Simulation summary

DFT (r2SCAN) run on Ir_Pd substitutional defect in amorphous Pd₈₀Si₂₀, avg. over sites (remark: not checked against measurements; a learned potential made the glass; some hops don't start from their lowest state; some hops differ from the host atom's; sites were chosen for an easy hop of the host's atom) finished: vacancy binding energy, Eb, with a neighbouring Pd vacancy (positive if attractive) = -0.12 eV
r2SCAN + a wind-force scattering model run on Mo [Im-3m], jump of one solute Ni atom into a neighboring Mo vacancy, 2.73 Å jump with fractional vector 0.5, 0.5, 0.5 (remark: this method missed its lab check; its sign is often wrong in transition metals) finished: electron-wind coefficient K = Z*_wind ρ for current along the jump (negative for a push along the electron flow) = -136 μΩ cm